Computed values

Mn3ScO6 in Ia-3 | HSE06, on the structure from r²SCAN | electronic dielectric constant 5.00
Ga1 Hf2 O8 Ta1 in I-42m, No. 121 | DFT-r2SCAN | electronic dielectric constant 4.91 | lowest zone-center optical phonon frequency 69 cm⁻¹ | highest Γ-point phonon frequency including LO–TO splitting 758 cm⁻¹ | mean wavenumber of the polar vibrational modes 147 cm⁻¹
RbNbO3 in Cmcm | r²SCANh | electronic dielectric constant 2.96 | lowest zone-center optical phonon frequency -53 cm⁻¹ | highest Γ-point phonon frequency including LO–TO splitting 941 cm⁻¹
AlNb4V3O16 in Pmm2 | HSE06, on the structure from r²SCAN+U | electronic dielectric constant 5.35
YFeO3 (yttrium orthoferrite) in R3c, No. 161 | HSE06, on the structure from r²SCAN+U | electronic dielectric constant 4.86
Re3 Si4 Te3 in Im-3m, No. 229 | HSEsol | electronic dielectric constant 18.84 | lowest zone-center optical phonon frequency 108 cm⁻¹ | highest Γ-point phonon frequency including LO–TO splitting 391 cm⁻¹
α-Hg2MoO4 in C2/c | DFT-r2SCAN | electronic dielectric constant 6.31
Np1 O6 W1 in Pc, No. 7 | HSE06, on the structure from r²SCAN+U | electronic dielectric constant 4.58